C$_{2}$H$_{10}$MgN$_{8}$O$_{4}$ (space group P2$_{1}$/c, No. 14) | r2SCAN+rVV10 | mean Bader charge (Mg): 1.77 e | mean Bader charge (C): 1.06 e | mean Bader charge (O): -1.32 e | mean Bader charge (N): -0.50 e | mean Bader charge (H): 0.53 e
SrLaPd$_{4}$ (space group F-43m, No. 216) | DFT (r2SCAN) | mean Bader charge (Sr): 1.28 e | mean Bader charge (La): 1.44 e | mean Bader charge (Pd): -0.68 e
ZrFe10Si2 (space group Immm) | DFT (r2SCAN) | mean Bader charge (Zr): 1.63 e | mean Bader charge (Fe): -0.06 e | mean Bader charge (Si): -0.53 e
Cs2NaBiBr6 (space group P21/c) | r2SCAN+rVV10 | mean Bader charge (Cs): 0.87 e | mean Bader charge (Na): 0.87 e | mean Bader charge (Bi): 1.55 e | mean Bader charge (Br): -0.69 e
CdZnSe$_{2}$ (space group Pmn2$_{1}$, No. 31) | r2SCAN+rVV10 | mean Bader charge (Cd): 0.81 e | mean Bader charge (Zn): 0.84 e | mean Bader charge (Se): -0.82 e
Nb$_{6}$Mo$_{5}$Ge (space group Immm, No. 71) | DFT (r2SCAN) | mean Bader charge (Nb): 0.64 e | mean Bader charge (Mo): -0.57 e | mean Bader charge (Ge): -1.01 e
Ba$_{8}$RhAs$_{3}$Cl$_{4}$ (space group R-3m, No. 166) | r2SCAN+rVV10 | mean Bader charge (Ba): 1.33 e | mean Bader charge (Rh): -1.61 e | mean Bader charge (As): -1.83 e | mean Bader charge (Cl): -0.88 e
Li$_{2}$Mg[B$_{6}$O$_{7}$(OH)$_{6}$]$_{2}$·2H$_{2}$O (space group P-1, No. 2) | r2SCAN+rVV10 | mean Bader charge (Li): 0.91 e | mean Bader charge (Mg): 1.77 e | mean Bader charge (H): 0.63 e | mean Bader charge (B): 2.43 e | mean Bader charge (O): -1.53 e
Nb$_{2}$OTe$_{4}$Cl$_{10}$ (space group P-1, No. 2) | r2SCAN+rVV10 | mean Bader charge (Nb): 2.55 e | mean Bader charge (O): -1.05 e | mean Bader charge (Te): 0.40 e | mean Bader charge (Cl): -0.57 e
AgMo$_{2}$O$_{2}$(PO$_{4}$)(P$_{2}$O$_{7}$) (space group P2$_{1}$/c, No. 14) | r2SCAN+U | mean Bader charge (Ag): 0.80 e | mean Bader charge (Mo): 2.71 e | mean Bader charge (P): 3.90 e | mean Bader charge (O): -1.38 e
La$_{2}$Zn$_{4}$Al$_{3}$Si (space group P-4m2, No. 115) | DFT (r2SCAN) | mean Bader charge (La): 1.41 e | mean Bader charge (Zn): -1.03 e | mean Bader charge (Al): 0.68 e | mean Bader charge (Si): -0.73 e
K$_{4}$Pu$_{3}$SbS$_{8}$ (space group R-3m, No. 166) | r2SCAN+rVV10 | mean Bader charge (K): 0.80 e | mean Bader charge (Pu): 1.81 e | mean Bader charge (Sb): 1.30 e | mean Bader charge (S): -1.24 e